Calculated properties

With PET-OMat-S (machine-learned potential), we obtain for In4PAs3 [Amm2] an average κL at room temperature of 21.99 W m-1 K-1 and a κl,avg (300 K, no isotope scattering) of 22.03 W m-1 K-1.